Simulation summary

compound	system	functional	remark	core-level Hf 4f binding-energy shift (relative to the mean line inside the monoclinic HfO2 without the defect) [eV]
amorphous SiO2 with a monoclinic HfO2(001) overlayer	Hf atom (bonded to 5 O at 1.90 to 2.19 Å; 2.1 Å from the defect's centre; 1.7 Å into the monoclinic HfO2 from the interface) at an O vacancy (charge 0; 3.5 Å into the monoclinic HfO2 from the interface) in a stack	r2SCAN ΔSCF on HSE06 geometries	atoms' shifts narrowly missed their lab check; one small model of the interface; the frozen core made Hf's shifts 21% too large in test molecules	-1.10